First-principles data

formula; symmetry; method; result
CuCoSn4; I422; GGA-PBEsol; cell volume per atom 19 Å^3/atom
Ca2OF2; P-3m1; LDA; "elastic stiffness c33 136.3 GPa; elastic stiffness c44 67.94 GPa; Poisson's ratio (Hill) 0.301; polycrystalline longitudinal sound velocity 7.027 km/s; polycrystalline transverse sound velocity 3.750 km/s; Debye temperature from elastic wave velocities 533.3 K"
cubic perovskite lanthanum scandate; Pm-3m; PET-OMat-S (machine-learned potential); wavenumber of the lowest-lying optical phonon at the Brillouin zone centre (negative if imaginary) -159.6 cm⁻¹
Pb2HgS3; Immm; r²SCAN; cell volume per atom 25 Å^3/atom